RPA@r²SCAN predicts that SrCl2 (P63/mmc) has a ΔE_f of -2.68 eV per atom. When SrCl2 (cubic, Fm-3m) is measured, the formation enthalpy is -828.9 kJ/mol (298 K).
DFT-HSE06 predicts that Rb4IrS4 (C2/m, monoclinic) (remark: not the ground state) has a ΔE_f of -0.81 eV per atom.
DFT-PBEsol gives Zr2Ag2In3Sn (Fmmm) a ΔE_f of -0.33 eV per atom.
AM05 gives In5P2Sb3 (Imm2) (remark: doubtful: it includes the strain energy of another functional's geometry) a ΔE_f of -0.11 eV per atom.
DFT-PBEsol gives Pb2Si7C (R3m, rhombohedral) a ΔE_f of 0.40 eV per atom.
RPA@r²SCAN predicts that NbCo4Al (F-43m) has a ΔE_f of -0.14 eV per atom.
MACE-MPA-0 (machine-learned potential) predicts that hafnium monosilicide (HfSi) (P63/mmc, hexagonal) has a ΔE_f of -0.11 eV per atom. In experiments on HfSi (Pnma), the formation enthalpy is -34 kcal/mol (298 K, listed as formation energy).
PET-OMat-S+D3(BJ) (machine-learned potential) predicts that InGa3Al3Sb7 (R3m, rhombohedral) has a ΔE_f of -0.06 eV per atom.
MACE-MPA-0 (machine-learned potential) gives TaW5Cr (Fmm2, orthorhombic) a ΔE_f of 0.01 eV per atom.
MACE-MPA-0 (machine-learned potential) gives ordered Sn0.2Ge0.2Si0.6 (C2/m, monoclinic) a ΔE_f of 0.07 eV per atom.
PET-MAD-S 1.6 (machine-learned potential) gives Mg5Ag6Pb (Immm, orthorhombic) a ΔE_f of -0.16 eV per atom.
DFT-PBEsol gives TaTi2Se6 (C2/m) (remark: doubtful: it includes the strain energy of another functional's geometry) a ΔE_f of -1.02 eV per atom.
MS1 predicts that Y2AsBi (P4/mmm, tetragonal) has a ΔE_f of -1.25 eV per atom.
DFT-PBEsol gives CsLi2Br3 (P-4m2, tetragonal) a ΔE_f of -1.73 eV per atom.
DFT-r2SCAN predicts that InGa3BAs5 (R3m, rhombohedral) has a ΔE_f of -0.21 eV per atom.
MS-B86bl predicts that 4H-silicon carbide (P63mc, hexagonal) (started as P63mc (form 2)) has a ΔE_f of -0.28 eV per atom. Experiment gives it a formation enthalpy of -66.6 kJ/mol (4H).
DFT-r2SCAN predicts that ordered CdS0.8Te0.2 (I-4, tetragonal) has a ΔE_f of -0.73 eV per atom.
r²SCAN+rVV10 gives TiMoReSe6 (P3m1, trigonal) a ΔE_f of -0.69 eV per atom.
DFT-PBEsol predicts that Ga5Al2Sb7 (I-4m2, tetragonal) has a ΔE_f of -0.11 eV per atom.
SCAN gives V5Ru2Fe (I4/mmm) (remark: doubtful: it includes the strain energy of another functional's geometry) a ΔE_f of -0.32 eV per atom.
DFT-PBEsol predicts that Al6BP7 (R3m, rhombohedral) has a ΔE_f of -0.43 eV per atom.
DFT-PBEsol predicts that Sr4Ca2SnGeSe8 (C2/m, monoclinic) has a ΔE_f of -1.59 eV per atom.
r²SCAN+D3(BJ)-ATM predicts that Cs2SeI6 (Fm-3m, cubic) has a ΔE_f of -1.09 eV per atom.
DFT (LDA) predicts that C12H12N2Se2 (P-1) (remark: doubtful: it includes the strain energy of another functional's geometry) has a ΔE_f of -0.06 eV per atom.
DFT (LDA) gives ScSb3Se4Te2 (Cm, monoclinic) (remark: doubtful: it includes the strain energy of another functional's geometry) a ΔE_f of -0.52 eV per atom.
DFT-HSE06 gives CrMnO2F2 (Cmmm, orthorhombic) (remark: doubtful: it includes the strain energy of another functional's geometry) a ΔE_f of -2.40 eV per atom.
SevenNet-l3i5 (machine-learned potential) gives CrMnPt4Al2 (P4/mmm, tetragonal) (remark: not the ground state) a ΔE_f of -0.68 eV per atom.
RPA@r²SCAN predicts that Sr2AsI (R-3m, rhombohedral) has a ΔE_f of -1.73 eV per atom.
vdW-DF-C09 gives SbS3 (Cmcm, orthorhombic) (remark: doubtful: it includes the strain energy of another functional's geometry) a ΔE_f of -0.34 eV per atom.
MACE-MPA-0 (machine-learned potential) predicts that YRh2GeP (I4mm, tetragonal) has a ΔE_f of -1.03 eV per atom.
rev-vdW-DF2 gives SbGaSeTe2 (R3m) a ΔE_f of -0.20 eV per atom.
SevenNet-0 (machine-learned potential) predicts that WMo2Ru3 (P-6m2, hexagonal) has a ΔE_f of 0.01 eV per atom.